Simulation summary

Within PBE, silicon replacing iodine (Si_{I}) (site 4 of 4) in triclinic potassium iodate [P1, triclinic] (25% Si) is found to have a lattice constant a of 7.715 Å, a lattice constant b of 7.699 Å, a lattice constant c of 7.708 Å and a change in volume per atom of 1.365 %.
In substituting for Ga (site 3 of 4) in Ga4SbAs3 [P3m1] (1 in 16) was studied in PBEsol, where its lattice constant a equals 4.110 Å, its lattice constant c equals 13.52 Å, its mean distance from the doped site to its 4 nearest neighbours equals 2.646 Å and its change in volume per atom equals 1.292 %.
Within PBE, InGa2N3 [Cmc21] is found to have a lattice constant a of 3.327 Å, a lattice constant b of 17.52 Å and a lattice constant c of 5.386 Å.
Oxygen replacing nitrogen (O_{N}) in tetragonal Hf2CN [P4/mmm, tetragonal] (1 in 8) was studied in PBE, where its lattice constant a equals 3.255 Å, its lattice constant c equals 4.593 Å, its mean distance from the doped site to its 6 nearest neighbours equals 2.372 Å and its change in volume per atom equals 0.132 %.
Within PBEsol, an isolated sheet of GaSe (gallium(II) selenide) is found to have a lattice constant a of 3.758 Å and a height between the outermost atoms of 4.804 Å.
Within r2SCAN, Ti substituting for V in Na3VO4 [I-42m] (1 in 4) is found to have a lattice constant a of 5.009 Å, a lattice constant c of 9.517 Å, a mean distance from the doped site to its 4 nearest neighbours of 1.815 Å and a change in volume per atom of 1.372 %.
ZrTiBr2 [P3m1] was studied in PBE+D3(BJ), where its lattice constant a equals 3.337 Å, its lattice constant c equals 9.303 Å, its density equals 5.534 g/cm³, its mean distance to the nearest neighbour equals 2.683 Å and its mean spacing of the layers equals 9.303 Å.
Within r2SCAN, oxygen replacing fluorine (O_{F}) in tetragonal InH2F [P4/mmm, tetragonal] (1 in 8) is found to have a lattice constant a of 3.739 Å, a lattice constant c of 4.247 Å, a mean distance from the doped site to its 2 nearest neighbours of 2.012 Å and a change in volume per atom of -1.710 %.